Simulation summary

rev-vdW-DF2 run on decomposition step of surface-bound cyclic CH(O)CHCHCHCH to cyclic CCHCH(O)CHCH plus adsorbed H on Mo(321) (remark: this method missed its lab check) finished: activation energy from the adsorbed reactant = 0.81 eV
r2SCAN+rVV10 run on otherwise H-passivated 4H-SiC(0001̄), reaction CH3* → CH3(g) (desorption of a radical) at a surface C atom, a neighbouring C bears H, 0.98 nm² cell (remark: not checked against measurements) finished: energy cost of desorption = 3.59 eV
PBEsol on HSE06 geometries run on diamond cubic Si (space group Fd-3m), interstitial Ta, charge +2, spin 3/2, about Td symmetry, nucleus: Ta with 10 Si at 2.49 to 2.79 Å, part of the defect and with the most spin (remark: transition-metal guests' couplings missed their lab check; sensitive to the k-mesh; the orbital term is left out, and may be large; the isotropic part lacks core polarization) finished: axial component b of the ¹⁸¹Ta hyperfine tensor (A∥ = A_iso + 2b) = 0.00 MHz
RPBE run on Rh self-diffusion along the coincidence interface of Rh(111) with bcc Ta(110), matched at 6:5 surface cells, rotated by 19.5°, Ta strained by -0.4% and -2.4% (remark: the same calculation in r2SCAN missed its lab check; an idealized interface; metastable, as the host can rebuild around the defect) finished: VFE of Rh = 1.46 eV
r2SCAN+rVV10 run on PCl₃ on an amorphous SiO₂ film surface with [OH] = 4.1 nm⁻², coverage 0.69 per nm², intact (remark: one small patch, and a learned potential made the glass; the surface is metastable, as it has a lower form) finished: shortest non-bonded adsorbate Cl to surface H distance = 2.61 angstrom, largest P-Cl bond length change upon adsorption = 0.040 angstrom
r2SCAN + spin-orbit coupling run on LiPdAl2 (space group Fm-3m), r2SCAN structure finished: ρ₀λ product (constant mean free path approximation) = 10.9 ×10⁻¹⁶ Ω m²
PBE0-D3(BJ) run on gas-phase reaction In(NMe2) → InH + MeN=CH2 finished: magnitude of the imaginary vibrational frequency at the first-order saddle point = 393 1/cm, interatomic distance between carbon and hydrogen in the transition state, for the bond that breaks = 1.933 angstrom, interatomic distance between indium and nitrogen in the transition state, for the bond that breaks = 2.464 angstrom, transition-state In-H bond length (bond being formed) = 1.934 angstrom
HSE06 run on adsorbed gold atom on freestanding single-layer arsenene (β phase) (remark: such values missed their lab check) finished: (0/+) level relative to the valence band maximum = 0.74 eV, (0/+) level's depth below the conduction band minimum = 1.53 eV, position of the +1/0 defect transition level relative to E_vac = -5.12 eV, (-/0) level relative to the valence band maximum = 1.78 eV, (-/0) level's depth below the conduction band minimum = 0.49 eV, position of the 0/-1 defect transition level relative to E_vac = -4.08 eV
HSE06 on r2SCAN+rVV10 geometries run on unsupported 3-cation-layer (001) slab cleaved from ferroelectric o-Hf₀.₅Zr₀.₅O₂ (Pca21), polar axis c, Hf and Zr in alternate planes, with 1 × (OH⁻ added on the positive face and H⁺ added on the negative face) per 26 Å² cell (remark: not checked against measurements; sensitive to the arrangement of H; the k-mesh can miss a band edge) finished: electron affinity of the P+ face measured from the bulk EC = 1.94 eV, electron affinity of the P− face measured from the bulk EC = 2.24 eV
PBEsol run on perovskite (BaZrO₃)_8 containing 6 substitutional Ca at Ba positions, one quasi-random cell, stress-free (remark: not checked against measurements; the perovskite cell's tilts and polarity may come from its cation order) finished: energy of formation from the perovskites, 0.25 BaZrO₃ + 0.75 CaZrO₃ = 119.1 meV per formula unit
r2SCAN+rVV10 run on a-SiC:H with 42 at.% H (modeled as Si₄₀C₄₄H₆₀), reaction Si-Si + HCl → Si-Cl + H-Si of one molecule with one Si-Si bond, at one 2.39 Å bond picked as typical, with the attacked Si bonded to 2 C and 2 Si, and the leaving Si to 1 H, 2 C and 1 Si at angles of 98°, 116° and 116° to the bond (remark: this method missed its lab check on reaction energies; the glass is a bond-switching model) finished: Gibbs energy of reaction ΔrG (25 °C, all partial pressures 1 bar) = -0.04 eV, Gibbs energy of reaction ΔrG (400 °C, all partial pressures 1 bar) = 0.56 eV, Gibbs energy of reaction ΔrG (900 °C, all partial pressures 1 bar) = 1.32 eV
r²SCAN run on amorphous In-Ga-Zn oxide (In:Ga:Zn = 1:1:2), Zn atom (bonded to 4 O; to 5 O without the defect; 3.25 Å from the defect) at interstitial H (charge -1; as H on metal; nearest metals Ga at 1.7 Å, In at 1.9 Å, Zn at 2.7 Å, In at 3.1 Å and Zn at 3.2 Å) (remark: such values missed their lab check; a learned potential made the glass; usually not the lowest form at this charge) finished: ⁶⁷Zn quadrupole coupling constant (C_Q) = -22.1 MHz, asymmetry ηQ of the quadrupole coupling tensor = 0.71